Computed values

Q: What does rev-vdW-DF2 give for LiIBr2 (P63/mmc)?
A: The C44 is -4.59 GPa.

Task: estimate the SevenNet-l3i5 (machine-learned potential) result for EuLiSF (P4/nmm).
Answer: C44 32.22 GPa, ν (Hill average) 0.277, longitudinal sound velocity v_l (polycrystalline) 4.373 km/s, isotropic aggregate V_S 2.429 km/s and Debye temperature derived from elastic moduli 310.7 K

Q: What does PET-OMAD-S (machine-learned potential) give for SrCuSF (P4/nmm)?
A: The C44 is 41.83 GPa, the ν (Hill average) is 0.283, the longitudinal sound velocity v_l (polycrystalline) is 4.818 km/s, the isotropic aggregate V_S is 2.650 km/s and the Debye temperature derived from elastic moduli is 347.3 K.

Q: What does PET-OMat-S (machine-learned potential) give for Sn3As2S6 (P-3)?
A: The C44 is 22.89 GPa, the ν (Hill average) is 0.310, the longitudinal sound velocity v_l (polycrystalline) is 3.632 km/s, the isotropic aggregate V_S is 1.905 km/s and the Debye temperature derived from elastic moduli is 214.0 K.

Task: estimate the PET-OMat-S (machine-learned potential) result for Ti4CN3 (P-3m1).
Answer: C44 78.58 GPa, ν (Hill average) 0.288, longitudinal sound velocity v_l (polycrystalline) 9.003 km/s, isotropic aggregate V_S 4.912 km/s and Debye temperature derived from elastic moduli 763.1 K

Task: estimate the HISS result for MgLuCu2 (Fm-3m).
Answer: C44 24.55 GPa, ν (Hill average) 0.350, longitudinal sound velocity v_l (polycrystalline) 3.689 km/s, isotropic aggregate V_S 1.772 km/s and Debye temperature derived from elastic moduli 226.5 K

Task: estimate the PET-MAD-S 1.6 (machine-learned potential) result for Ta3Al2 (P4/mbm).
Answer: C44 136.7 GPa, ν (Hill average) 0.225, longitudinal sound velocity v_l (polycrystalline) 5.229 km/s, isotropic aggregate V_S 3.113 km/s and Debye temperature derived from elastic moduli 400.8 K

Q: What does PBEsol+SOC give for LaYInZn (F-43m)?
A: The C44 is 42.56 GPa, the ν (Hill average) is 0.297, the longitudinal sound velocity v_l (polycrystalline) is 3.837 km/s, the isotropic aggregate V_S is 2.063 km/s and the Debye temperature derived from elastic moduli is 231.9 K.

Task: estimate the PET-OMat-S (machine-learned potential) result for LaAgAl6 (P4/mmm).
Answer: C44 32.31 GPa, ν (Hill average) 0.343, longitudinal sound velocity v_l (polycrystalline) 4.960 km/s, isotropic aggregate V_S 2.426 km/s and Debye temperature derived from elastic moduli 296.4 K

Task: estimate the PET-OMat-S (machine-learned potential) result for Be2PbSiP4 (I-4).
Answer: C44 57.82 GPa, ν (Hill average) 0.235, longitudinal sound velocity v_l (polycrystalline) 5.798 km/s, isotropic aggregate V_S 3.411 km/s and Debye temperature derived from elastic moduli 422.5 K

Q: What does PET-MAD-S 1.6 (machine-learned potential) give for RbScTe2 (P6_3/mmc)?
A: The C44 is 20.95 GPa, the ν (Hill average) is 0.236, the longitudinal sound velocity v_l (polycrystalline) is 3.580 km/s, the isotropic aggregate V_S is 2.103 km/s and the Debye temperature derived from elastic moduli is 213.8 K.

Q: What does DFT-PBEsol give for MgZrIrTl (F-43m)?
A: The C44 is 79.58 GPa and the ν (Hill average) is 0.383.

Q: What does SevenNet-l3i5 (machine-learned potential) give for MgLa2InN (P4/mmm)?
A: The C44 is 36.79 GPa, the ν (Hill average) is 0.326, the longitudinal sound velocity v_l (polycrystalline) is 4.267 km/s, the isotropic aggregate V_S is 2.167 km/s and the Debye temperature derived from elastic moduli is 250.3 K.

Q: What does DFT-PBEsol give for Al2SnSe (I-42d)?
A: The C44 is 30.98 GPa, the maximum phonon frequency at Γ (simulation cell) is 336.0 cm^-1, the ν (Hill average) is 0.295, the longitudinal sound velocity v_l (polycrystalline) is 4.594 km/s, the isotropic aggregate V_S is 2.478 km/s and the Debye temperature derived from elastic moduli is 275.6 K.

Task: estimate the SevenNet-0+D3(BJ) (machine-learned potential) result for SiSbH (P3m1).
Answer: C44 6.58 GPa and ν (Hill average) 0.341

Q: What does DFT-r2SCAN give for BaPdO3 (P6_3mc)?
A: The C44 is 9.36 GPa, the maximum phonon frequency at Γ (simulation cell) is 605.0 cm^-1, the ν (Hill average) is 0.331, the longitudinal sound velocity v_l (polycrystalline) is 4.051 km/s, the isotropic aggregate V_S is 2.037 km/s and the Debye temperature derived from elastic moduli is 275.2 K.

Q: What does PET-OMAD-S (machine-learned potential) give for Zr2MoAu (P4/mmm)?
A: The C44 is 47.03 GPa, the ν (Hill average) is 0.366, the longitudinal sound velocity v_l (polycrystalline) is 4.298 km/s, the isotropic aggregate V_S is 1.976 km/s and the Debye temperature derived from elastic moduli is 249.7 K.

Task: estimate the PET-OMAD-S (machine-learned potential) result for Sc2AuCuGe2 (P3m1).
Answer: C44 67.55 GPa, ν (Hill average) 0.271, longitudinal sound velocity v_l (polycrystalline) 4.813 km/s, isotropic aggregate V_S 2.696 km/s and Debye temperature derived from elastic moduli 347.0 K

Task: estimate the DFT-HSE06 result for RbCsHg2As2 (P-3m1).
Answer: C44 10.96 GPa, ν (Hill average) 0.249, longitudinal sound velocity v_l (polycrystalline) 2.797 km/s, isotropic aggregate V_S 1.617 km/s and Debye temperature derived from elastic moduli 164.6 K

Task: estimate the MACE-MPA-0 (machine-learned potential) result for Zr2InN (R3m).
Answer: C44 64.53 GPa, ν (Hill average) 0.299, longitudinal sound velocity v_l (polycrystalline) 5.625 km/s, isotropic aggregate V_S 3.012 km/s and Debye temperature derived from elastic moduli 385.6 K

Task: estimate the GFN1-xTB (tight binding) result for Si3GeSn2 (I-4m2).
Answer: C44 32.44 GPa, ν (Hill average) 0.328, empirically predicted hardness H_V 4.135 GPa, longitudinal sound velocity v_l (polycrystalline) 5.028 km/s, isotropic aggregate V_S 2.542 km/s and Debye temperature derived from elastic moduli 287.3 K

Task: estimate the DFT-PBEsol result for V2WSi2 (P4/mbm).
Answer: C44 138.3 GPa, ν (Hill average) 0.273, longitudinal sound velocity v_l (polycrystalline) 6.681 km/s, isotropic aggregate V_S 3.736 km/s and Debye temperature derived from elastic moduli 523.6 K

Task: estimate the PET-OMat-S (machine-learned potential) result for KNiF2Cl2 (P4/mmm).
Answer: C44 14.70 GPa, ν (Hill average) 0.272, longitudinal sound velocity v_l (polycrystalline) 4.960 km/s, isotropic aggregate V_S 2.774 km/s and Debye temperature derived from elastic moduli 338.7 K

Task: estimate the MACE-MPA-0 (machine-learned potential) result for RhIn2 (I4/mcm).
Answer: C44 39.15 GPa, maximum phonon frequency at Γ (simulation cell) 189.8 cm^-1, ν (Hill average) 0.264, longitudinal sound velocity v_l (polycrystalline) 3.761 km/s, isotropic aggregate V_S 2.129 km/s and Debye temperature derived from elastic moduli 256.8 K